According to HSE, SrBaPI (R3m) has a theoretical bandgap of 2.13 eV.

According to r²SCAN+rVV10, C20H14CuN10O14S4 (P-1) has a theoretical bandgap of 1.66 eV.

At the HSE level, Ga2CaCl8 (C2/m) shows a theoretical bandgap of 5.63 eV.

According to HSE, Rb2PtRh2S4 (Fmmm) has a theoretical bandgap of 0.84 eV.

At the r²SCAN level, ZrBi2F11 (Ibam) shows a theoretical bandgap of 0.00 eV.

According to r²SCAN+rVV10, PuAgCs2Br6 (Fm-3m) has a theoretical bandgap of 1.06 eV.

According to HSE, OsNa4H6 (R-3c) has a theoretical bandgap of 3.32 eV.

According to HSE, PaOSCl (R3m) has a theoretical bandgap of 2.79 eV.

At the r²SCAN level, Be2CeNaH8 (R-3) shows a theoretical bandgap of 0.91 eV.

At the r²SCAN+rVV10 level, C9H9N (P2_1/c) shows a theoretical bandgap of 3.62 eV.

At the HSE level, PaP2S6 (P4_2/m) shows a theoretical bandgap of 2.34 eV.

At the HSE level, FeZrP3O12 (Pna2_1) shows a theoretical bandgap of 0.81 eV.

At the HSE level, VRhCuS4 (Imma) shows a theoretical bandgap of 0.00 eV.

When AlCu (body-centered orthorhombic) is measured, the band gap is 0 eV (metallic, no gap). According to r²SCAN, AlCu (P4/nmm) has a theoretical bandgap of 0.00 eV.

According to HSE, Y4ZnSe3 (Pm-3m) has a theoretical bandgap of 0.00 eV.

According to HSE, Rb2CuAuH6 (I4/mmm) has a theoretical bandgap of 2.55 eV.

According to r²SCAN, Pd6AuIn5 (Immm) has a theoretical bandgap of 0.00 eV.

At the r²SCAN level, Co2La3Ge4 (C2/m) shows a theoretical bandgap of 0.00 eV.

According to HSE, C19H18O2 (Cc) has a theoretical bandgap of 3.89 eV.

According to HSE, Fe2La2O3S2 (I4/mmm) has a theoretical bandgap of 3.05 eV.

According to HSE, VTi2O5 (C2/c) has a theoretical bandgap of 1.16 eV.

According to HSE, NaAgMnBr4 (Imma) has a theoretical bandgap of 3.56 eV.

According to HSE, Ca8PdN4 (F-43m) has a theoretical bandgap of 0.25 eV.

At the HSE level, CuLuBaSe3 (Cmcm) shows a theoretical bandgap of 1.74 eV.